Computed values

Calculations on 2H-silicon carbide (P6_3mc) (wurtzite starting geometry) with r²SCAN yield an energy relative to the R3m phase of 4.13 meV per atom.